## Cs2ZnSi in Cmcm, neutral Cu interstitial, 32-atom cell
DFT (PBEsol) results
total magnetization of the cell: 0.999 μB
maximum local spin moment: 0.078 μB

## NaPbIrH6 in F-43m, Mn substituting for Ir, 1 in 4
TASK results
total magnetization of the cell: 2 μB
maximum local spin moment: 2.417 μB

## ilmenite-type VCuO3 in R-3, substitutional Ti impurity at the Cu site, substituted fraction x = 1/8
r2SCAN+D3(BJ)-ATM results
total magnetization of the cell: 3 μB
maximum local spin moment: 0.786 μB

## LiNbCl6 in R-3, W substituting for Nb, 1 in 4
TPSS results
total magnetization of the cell: 1 μB
maximum local spin moment: 0.697 μB

## trigonal MoW3Se3Te5 in P3m1, substitutional Pt impurity at the W site (next to 6 Se), substituted fraction x = 1/9
rVV10 results
remark: doubtful: the moment doesn't fit the electron count, so bands are partly filled on this k-mesh
total magnetization of the cell: 1.007 μB
maximum local spin moment: 0.323 μB

## orthorhombic Al2GaSc2N5 in Imm2, neutral vacancy on the Ga sublattice, supercell size: 50 atoms
DFT (PBEsol) results
total magnetization of the cell: 3 μB
maximum local spin moment: 0.559 μB

## triclinic SrSiO3 in P-1, substitutional Fe impurity at the Si site (site 3 of 3), substituted fraction x = 1/6
PBEsol+SOC results
total magnetization of the cell: 3.997 μB
maximum local spin moment: 2.965 μB
maximum on-site orbital magnetic moment (absolute value): 0.006 μB

## 2H-AlCuO2, substitutional Pd impurity at the Cu site, substituted fraction x = 1/8
HLE17 results
total magnetization of the cell: 1.044 μB
maximum local spin moment: 0.502 μB

## monoclinic ZnAg2SiO4 in Pc, substitutional Cr impurity at the Si site, substituted fraction x = 1/4
r2SCAN+rVV10 results
total magnetization of the cell: 1.965 μB
maximum local spin moment: 1.581 μB

## rhombohedral CoB2SnO6 in R-3, substitutional Sb impurity at the Sn site, substituted fraction x = 1/4
DFT (r2SCAN) results
remark: doubtful
total magnetization of the cell: 11 μB

## hexagonal Ti5Ge3 in P6_3/mcm, substitutional Fe impurity at the Ti site (8-fold site), substituted fraction x = 1/20
hybrid DFT (HSE06) results
remark: doubtful
total magnetization of the cell: 3.388 μB

## Ba4O3 in P-43m, Cs substituting for Ba, 1 in 16
r2SCAN+D4 results
remark: doubtful: the moment doesn't fit the electron count, so bands are partly filled on this k-mesh
total magnetization of the cell: 0.852 μB
maximum local spin moment: 0.026 μB

## tetragonal Ti2MnO4 in I4_1/amd, neutral vacancy on the Ti sublattice, supercell size: 28 atoms
hybrid DFT (HSE06) results
remark: doubtful
total magnetization of the cell: 16 μB
maximum local spin moment: 4.458 μB

## orthorhombic CaGeO3 perovskite, substitutional Cr impurity at the Ge site, substituted fraction x = 1/8
vdW-DF-C09 results
total magnetization of the cell: 2 μB
maximum local spin moment: 1.750 μB

## tetragonal Al2BAs3 in I-4m2, neutral vacancy on the Al sublattice, supercell size: 30 atoms
DFT (PBEsol) results
remark: doubtful: the moment doesn't fit the electron count, so bands are partly filled on this k-mesh
total magnetization of the cell: 0.543 μB
maximum local spin moment: 0.048 μB

## cubic AuNi4Yb in F-43m, neutral vacancy on the Ni sublattice, supercell size: 24 atoms
DFT (r2SCAN) results
remark: doubtful; 4f moments left out
total magnetization of the cell: 7.803 μB

## rhombohedral AlBiO3 in R3c, substitutional Cu impurity at the Al site, substituted fraction x = 1/8
DFT (r2SCAN) results
total magnetization of the cell: 1.999 μB
maximum local spin moment: 0.976 μB

## wurtzite MgTe in P6_3mc, substitutional Ge impurity at the Te site, substituted fraction x = 1/18
DFT (r2SCAN) results
total magnetization of the cell: 2 μB
maximum local spin moment: 0.704 μB

## tarbuttite (HZn2PO5), substitutional Sb impurity at the Zn site (site 2 of 2), x_Sb = 12.5%
LAK results
total magnetization of the cell: 1 μB
maximum local spin moment: 0.351 μB

## tetragonal AlK2H5 in P4/mmm, substitutional Sn impurity at the Al site, substituted fraction x = 1/4
DFT (PBEsol) results
remark: doubtful: the moment doesn't fit the electron count, so bands are partly filled on this k-mesh
total magnetization of the cell: 0.556 μB
maximum local spin moment: 0.054 μB

## trigonal AgRuF6 in P-31c, substitutional O impurity at the F site, x_O = 8.33%
DFT-LDA results
total magnetization of the cell: 3 μB
maximum local spin moment: 1.855 μB

## cubic Fe4TaSc in F-43m, substitutional Hf impurity at the Ta site, substituted fraction x = 1/4
MS-B86bl results
remark: doubtful
total magnetization of the cell: 27 μB

## trigonal Sr3Ga3Ge2NbO14 in P321, substitutional Co impurity at the Ga site, substituted fraction x = 1/6
DFT (r2SCAN) results
remark: doubtful: two programs disagree under PBEsol
total magnetization of the cell: 4 μB
maximum local spin moment: 2.926 μB

## thortveitite (Sc2Si2O7) in C2/m, substitutional Na impurity at the Sc site, substituted fraction x = 1/6
DFT (r2SCAN) results
total magnetization of the cell: 2 μB
maximum local spin moment: 0.282 μB